DFT results

MVS gives Au3Y2Ca2 (R-3m, #166) a DOS near EF (about ±0.4 eV) of 0.718 states/eV per atom.

HSE06+D3(BJ) gives V_Se^{0} (site 2 of 5) in Sn3Ta2Se10 (P-1, #2) (30-atom cell) (remark: doubtful: the average over energy may be far from the value at the Fermi level itself, and can even change the other way) a DOS near EF (about ±0.4 eV) of 0.116 states/eV per atom.